formula & system & functional & remark & Bader charge of Hf (ground state) [e] & Bader charge of Hf (with the core hole, counting its charge) [e] \\
\hline
fluorinated monoclinic HfO2(001), with 7.6 bridging F per nm² & surface Hf atom (bonded to 4 O and 2 F, and to Br of the adsorbate; 0.9 Å below the adsorbate-free surface's top heavy atom) beside reacted HBr (split into Br (on Hf) and H (on O)), coverage 0.95 per nm² & r²SCAN on r²SCAN+rVV10 geometries & one of several forms of this termination; the surface is metastable, as it has a lower form; other products may be lower & 2.65 & 2.75 \\